First-principles data

Crystal, Space group, System, Functional, Remark, Result
V4CuZn, P4/mmm, -, rSCAN, -, "near-Fermi-level density of states (DOS, window half-width ≈ 0.2 eV) 0.735 states/eV per atom"
rhombohedral Al2Ni3As, "R-3m, No. 166", with the lattice vectors of Mg2Ni3As, DFT-HSE06, "doubtful: the average over energy may be far from the value at the Fermi level itself, and can even change the other way", "near-Fermi-level density of states (DOS, window half-width ≈ 0.2 eV) 0.293 states/eV per atom"
rhombohedral AlSnSbTe4, "R3m, No. 160", -, optPBE-vdW, -, "near-Fermi-level density of states (DOS, window half-width ≈ 0.2 eV) 0.074 states/eV per atom"
tetragonal TiPt5P, "P4/mmm, No. 123", shear strain of +2.25% between the [110] and [001] directions, DFT-HSE06, -, "near-Fermi-level density of states (DOS, window half-width ≈ 0.2 eV) 0.402 states/eV per atom; energy relative to the unstrained structure 1.204 meV per atom; τ 1.198 GPa"
hexagonal NbRu3, "P63/mmc, No. 194", -, DFT-PBEsol, -, "near-Fermi-level density of states (DOS, window half-width ≈ 0.2 eV) 1.345 states/eV per atom"
tetragonal Co5Al4Ge, "P4/mmm, No. 123", "ε_[001] = +0.5%, uniaxial", r2SCAN+rVV10, -, "near-Fermi-level density of states (DOS, window half-width ≈ 0.2 eV) 0.352 states/eV per atom; spin polarisation near the Fermi level 54.20 %; maximum spin magnetic moment on a single atom 0.781 μB"
rhombohedral NiCu, "R-3m, No. 166", -, PBEsol+SOC, -, "near-Fermi-level density of states (DOS, window half-width ≈ 0.2 eV) 1.114 states/eV per atom; maximum spin magnetic moment on a single atom 0.401 μB; highest atom-resolved orbital moment mL in absolute value 0.038 μB"
tetragonal MgSc3Cu2, "P4/mmm, No. 123", -, AM05, -, "near-Fermi-level density of states (DOS, window half-width ≈ 0.2 eV) 0.772 states/eV per atom"
SrCaCd2, Fm-3m, -, r2SCAN+SOC, -, "near-Fermi-level density of states (DOS, window half-width ≈ 0.2 eV) 0.659 states/eV per atom; average band velocity magnitude at EF 6.502 10⁵ m/s"
orthorhombic Hf2TaN, "Cmmm, No. 65", with the lattice vectors of Hf2ZrN, HISS, -, "near-Fermi-level density of states (DOS, window half-width ≈ 0.2 eV) 0.356 states/eV per atom"
orthorhombic Zr2Ru3PtSi3, "Amm2, No. 38", -, DFT-r2SCAN, -, "near-Fermi-level density of states (DOS, window half-width ≈ 0.2 eV) 0.551 states/eV per atom"
tetragonal AgAuIn2, "P4/mmm, No. 123", at a pressure of 10 GPa, DFT-r2SCAN, -, "near-Fermi-level density of states (DOS, window half-width ≈ 0.2 eV) 0.257 states/eV per atom"
orthorhombic copper germanium selenide, -, ε_biax = +0.5% in the (001) plane, DFT-r2SCAN, -, "near-Fermi-level density of states (DOS, window half-width ≈ 0.2 eV) 0.132 states/eV per atom; energy relative to the unstrained structure 0.265 meV per atom; ⟨σ∥⟩ (tension positive) 0.385 GPa"
hexagonal Ti4Mg3, "P6/mmm, No. 191", -, SCAN, -, "near-Fermi-level density of states (DOS, window half-width ≈ 0.2 eV) 1.419 states/eV per atom"
cubic Cu7Ge, "Fm-3m, No. 225", shear strain of +2.25% between the [110] and [001] directions, DFT-PBEsol, -, "near-Fermi-level density of states (DOS, window half-width ≈ 0.2 eV) 0.278 states/eV per atom; energy relative to the unstrained structure 1.701 meV per atom; τ 2.031 GPa"
hexagonal zirconium monotelluride, "P-6m2, No. 187", "+2.4% biaxial strain in (10-10), no Poisson relaxation", DFT-r2SCAN, -, "near-Fermi-level density of states (DOS, window half-width ≈ 0.2 eV) 0.149 states/eV per atom; energy relative to the unstrained structure 20.41 meV per atom; ⟨σ∥⟩ (tension positive) 5.318 GPa"
trigonal Zr2S3Te, "P3m1, No. 156", with the lattice vectors of Pt2S3Te, r2SCAN+D3(BJ), -, "near-Fermi-level density of states (DOS, window half-width ≈ 0.2 eV) 0.189 states/eV per atom"
YGaH6, R-3m, +1% biaxial strain in the (0001) plane, SCAN+rVV10, -, "near-Fermi-level density of states (DOS, window half-width ≈ 0.2 eV) 0.071 states/eV per atom; energy relative to the unstrained structure 0.708 meV per atom; ⟨σ∥⟩ (tension positive) 1.706 GPa"
HfTeSe, C2/m, -1.5% biaxial strain in the (100) plane, DFT-r2SCAN, -, "near-Fermi-level density of states (DOS, window half-width ≈ 0.2 eV) 0.085 states/eV per atom"
tetragonal NbSiP, "P4/nmm, No. 129", shear strain of +3% between the [001] and [110] directions, TPSS, -, "near-Fermi-level density of states (DOS, window half-width ≈ 0.2 eV) 0.200 states/eV per atom; energy relative to the unstrained structure 1.807 meV per atom; τ 1.723 GPa"
Rh4GaAl3, P4/mmm, -, rev-vdW-DF2, -, "near-Fermi-level density of states (DOS, window half-width ≈ 0.2 eV) 0.325 states/eV per atom"
AuIn2, P4/nmm, -, DFT (LDA), -, "near-Fermi-level density of states (DOS, window half-width ≈ 0.2 eV) 0.368 states/eV per atom"
BaHfSb2, R-3m, on the lattice of BaHfAs2, DFT-PBEsol, -, "near-Fermi-level density of states (DOS, window half-width ≈ 0.2 eV) 0.237 states/eV per atom; average band velocity magnitude at EF 6.546 10⁵ m/s"
orthorhombic Ba2GaSi, "Amm2, No. 38", -, vdW-DF2, -, "near-Fermi-level density of states (DOS, window half-width ≈ 0.2 eV) 0.814 states/eV per atom; average band velocity magnitude at EF 2.048 10⁵ m/s"